First-principles data

YAB (yttrium aluminum borate), (11-23) surface, terminated by O over half a plane of O, Y (out of YO), half a plane of B, half a plane of O, half a plane of O, AlBO (out of Al2BO), O (out of 3 O) and O, from the bulk band edges / r²SCAN / ionization potential (IP) 7.48 eV
beta-lithium aluminide (100) surface [Fd-3m, no. 227], terminated by LiAl over LiAl / r²SCAN / Li surface-atom displacement along the outward normal, referenced to the slab center 0.39 Å / Al surface-atom displacement along the outward normal, referenced to the slab center -0.04 Å
ullmannite-type IrSbSe [P213], (110) surface, ending in Se over Ir2SbSe, from the bulk band edges / HSE06 / ionization potential (IP) 5.59 eV
Sr2Sb2O7 [Imma], (001) surface, ending in half a plane of O over half a plane of Sr2Sb2, half a plane of O and O, from the bulk band edges / HSE06 / ionization potential (IP) 7.24 eV
Sn0.743Sr0.257Te [Fm-3m], random alloy / r2SCAN+rVV10 / heat of formation -0.70 eV/atom
cubic Ta-Ru compound TaRu3 (100) surface [Pm-3m, no. 221], terminated by TaRu over 2 Ru / r²SCAN / WF 4.87 eV
rhombohedral Mg-Pt-Zn compound Mg2PtZn3 (10-11) surface [R-3m, no. 166], terminated by Mg over Zn / r²SCAN / WF 4.08 eV
hexagonal Ca(OH)Cl (calcium chloride hydroxide) [P63mc, no. 186], (11-20) surface, terminated by Ca(OH)Cl over Ca(OH)Cl / r²SCAN / position of filled surface states above the valence band edge 0.35 eV / depth of empty surface states below the conduction band minimum 0.35 eV / mean in-plane tensile surface stress 0.2 N/m
hexagonal BeO (beryllia) [P63mc, no. 186], interstitial Au (Au_i) diffusion, wurtzite, q=+1 / HSE06 / migration barrier in the (0 0 1) plane 1.08 eV
cubic copper germanide (Cu7Ge) [Fm-3m, no. 225], (110) surface, terminated by half a plane of Cu over Cu3Ge / r²SCAN / Cu surface-atom displacement along the outward normal, referenced to the slab center -0.24 Å
Ruddlesden-Popper Al2La2SrO7, Mg on the La site, under the most favorable growth conditions for the defect / r2SCAN with HSE06 band edges (remark: further charges may be stable) / formation energy at the VBM for charge state +1 2.99 eV / formation energy at the VBM for charge state 0 2.75 eV / formation energy at the VBM for charge state -1 3.52 eV
tetragonal In2CuPS2 [I-4m2, no. 119], H interstitial defect, under the most favorable growth conditions for the defect / r2SCAN with HSE06 band edges / formation energy at the VBM for charge state +1 0.74 eV / formation energy at the VBM for charge state 0 1.70 eV / formation energy at the VBM for charge state -1 3.10 eV
cinnabar-type mercuric selenide [P3221, no. 154], Se self-interstitial, under the most favorable growth conditions for the defect / r2SCAN+rVV10 with HSE06 band edges / formation energy at the VBM for charge state +2 0.71 eV / formation energy at the VBM for charge state +1 0.88 eV / formation energy at the VBM for charge state 0 1.27 eV
monoclinic SnZnSbAs [Cc, no. 9], Pr on the Zn site / r2SCAN+rVV10 with HSE06 band edges (remark: 4f levels left out) / (0/+1) donor level above the valence band 0.51 eV / donor ionization energy (0/+1) 0.00 eV
calcite-type zinc carbonate, Eu on the Zn site / r2SCAN with HSE06 band edges / ZPL position for hole capture by a center of charge 0 2.98 eV / lattice reorganization energy λ (h⁺ capture, initial q = 0) 0.65 eV / mean phonon energy ħω for hole capture at q = 0 90 meV / lower bound on the HR factor for hole capture at charge 0 7.2 / classical energy barrier for hole capture by multiphonon emission at charge 0 2.10 eV / emission peak energy for radiative hole capture in charge state 0 2.34 eV
tetragonal Er-Ru-In compound Er2RuIn (100) surface [P4/mmm, no. 123], terminated by RuIn over 2 Er / r²SCAN / WF 4.05 eV